Td-NbIrTe4 in Pmn21, r2SCAN structure, axes a < b < c; PBEsol (remark: without dispersion, so weakly bound layers or chains may lie too far apart); G/A (ballistic) across (001) 0.0395 ×10¹⁵ S/m²; G/A (ballistic) across (100) 0.0893 ×10¹⁵ S/m²; G/A (ballistic) across (010) 0.0316 ×10¹⁵ S/m²; G/A (ballistic) across (110) 0.0858 ×10¹⁵ S/m²; G/A (ballistic) across (101) 0.0878 ×10¹⁵ S/m²; G/A (ballistic) across (011) 0.0382 ×10¹⁵ S/m²
LaOs2Si2 in I4/mmm; HSE06 (remark: not checked against measurements); G/A (ballistic) across (001) 0.617 ×10¹⁵ S/m²; G/A (ballistic) across (100) 0.352 ×10¹⁵ S/m²; G/A (ballistic) across (110) 0.357 ×10¹⁵ S/m²; G/A (ballistic) across (101) 0.404 ×10¹⁵ S/m²; G/A (ballistic) across (111) 0.367 ×10¹⁵ S/m²; mean ballistic G/A, averaged over all planes 0.448 ×10¹⁵ S/m²
B19 MoRh, r2SCAN-relaxed structure, b < a < c; r2SCAN+SOC (remark: the lattice has imaginary phonons at 295 K in one or more functionals); G/A (ballistic) across (111) 1.24 ×10¹⁵ S/m²
AlCu₃ in Pmmn, orthorhombic, a < b setting; TASK (remark: not checked against measurements); G/A (ballistic) across (111) 0.972 ×10¹⁵ S/m²; mean ballistic G/A, averaged over all planes 0.966 ×10¹⁵ S/m²
GaPt in P2₁3, cubic, crystal structure from r2SCAN; LAK; G/A (ballistic) across (001) 0.272 ×10¹⁵ S/m²; G/A (ballistic) across (110) 0.271 ×10¹⁵ S/m²; G/A (ballistic) across (111) 0.276 ×10¹⁵ S/m²
Al₅Ba₃ in P6₃/mmc, hexagonal, crystal structure from r2SCAN; LAK; G/A (ballistic) across (0001) 0.235 ×10¹⁵ S/m²; G/A (ballistic) across (10-10) 0.194 ×10¹⁵ S/m²; G/A (ballistic) across (11-20) 0.196 ×10¹⁵ S/m²; G/A (ballistic) across (10-11) 0.212 ×10¹⁵ S/m²
Cl₂Cu₄La₅O₄P₄ in I4/mmm, tetragonal, crystal structure from r2SCAN; LAK; G/A (ballistic) across (001) 0.00124 ×10¹⁵ S/m²; G/A (ballistic) across (100) 0.186 ×10¹⁵ S/m²; G/A (ballistic) across (110) 0.161 ×10¹⁵ S/m²; G/A (ballistic) across (101) 0.185 ×10¹⁵ S/m²; G/A (ballistic) across (111) 0.161 ×10¹⁵ S/m²
Au₂BaIn₂ in Pnma, orthorhombic, r2SCAN-relaxed structure, b < a < c; PBEsol; G/A (ballistic) across (001) 0.299 ×10¹⁵ S/m²; G/A (ballistic) across (100) 0.332 ×10¹⁵ S/m²; G/A (ballistic) across (010) 0.469 ×10¹⁵ S/m²; G/A (ballistic) across (110) 0.453 ×10¹⁵ S/m²; G/A (ballistic) across (101) 0.332 ×10¹⁵ S/m²; G/A (ballistic) across (011) 0.455 ×10¹⁵ S/m²
Al₁₃Ba₇ in P-3m1, trigonal, crystal structure from r2SCAN; HSE06; G/A (ballistic) across (0001) 0.100 ×10¹⁵ S/m²; G/A (ballistic) across (10-10) 0.253 ×10¹⁵ S/m²; G/A (ballistic) across (11-20) 0.249 ×10¹⁵ S/m²; G/A (ballistic) across (10-11) 0.247 ×10¹⁵ S/m²
LaAl in Cmcm, r2SCAN structure, axes c < b < a; HSE06; G/A (ballistic) across (001) 0.214 ×10¹⁵ S/m²; G/A (ballistic) across (100) 0.134 ×10¹⁵ S/m²; G/A (ballistic) across (010) 0.179 ×10¹⁵ S/m²; G/A (ballistic) across (110) 0.165 ×10¹⁵ S/m²; G/A (ballistic) across (101) 0.206 ×10¹⁵ S/m²; G/A (ballistic) across (011) 0.208 ×10¹⁵ S/m²
AsNiTa in Pnma, orthorhombic, r2SCAN-relaxed structure, b < a < c; HSE06; G/A (ballistic) across (111) 0.139 ×10¹⁵ S/m²
Ni3Sn in P63/mmc; TASK (remark: not checked against measurements); G/A (ballistic) across (0001) 0.847 ×10¹⁵ S/m²; G/A (ballistic) across (10-10) 0.447 ×10¹⁵ S/m²; G/A (ballistic) across (11-20) 0.467 ×10¹⁵ S/m²; G/A (ballistic) across (10-11) 0.683 ×10¹⁵ S/m²; mean ballistic G/A, averaged over all planes 0.599 ×10¹⁵ S/m²
MoNi₃ in Pmmn, orthorhombic, a < b setting; LAK (remark: not checked against measurements); G/A (ballistic) across (001) 0.393 ×10¹⁵ S/m²; G/A (ballistic) across (100) 0.471 ×10¹⁵ S/m²; G/A (ballistic) across (010) 1.18 ×10¹⁵ S/m²; G/A (ballistic) across (110) 0.817 ×10¹⁵ S/m²; G/A (ballistic) across (101) 0.460 ×10¹⁵ S/m²; G/A (ballistic) across (011) 0.817 ×10¹⁵ S/m²
α-HgNa, structure optimized with r2SCAN, axes chosen so that b > a > c; r2SCAN+SOC; G/A (ballistic) across (001) 0.385 ×10¹⁵ S/m²; G/A (ballistic) across (100) 0.394 ×10¹⁵ S/m²; G/A (ballistic) across (010) 0.229 ×10¹⁵ S/m²; G/A (ballistic) across (110) 0.372 ×10¹⁵ S/m²; G/A (ballistic) across (101) 0.422 ×10¹⁵ S/m²; G/A (ballistic) across (011) 0.365 ×10¹⁵ S/m²
delta-Al₃Ni₂; RPBE (remark: not checked against measurements); G/A (ballistic) across (0001) 0.439 ×10¹⁵ S/m²; G/A (ballistic) across (10-10) 0.577 ×10¹⁵ S/m²; G/A (ballistic) across (11-20) 0.569 ×10¹⁵ S/m²; G/A (ballistic) across (10-11) 0.548 ×10¹⁵ S/m²; mean ballistic G/A, averaged over all planes 0.537 ×10¹⁵ S/m²
PtSc₂ in Pnma, orthorhombic, r2SCAN-relaxed structure, b < a < c; r2SCAN+SOC; G/A (ballistic) across (001) 0.266 ×10¹⁵ S/m²; G/A (ballistic) across (100) 0.221 ×10¹⁵ S/m²; G/A (ballistic) across (010) 0.324 ×10¹⁵ S/m²; G/A (ballistic) across (110) 0.301 ×10¹⁵ S/m²; G/A (ballistic) across (101) 0.247 ×10¹⁵ S/m²; G/A (ballistic) across (011) 0.312 ×10¹⁵ S/m²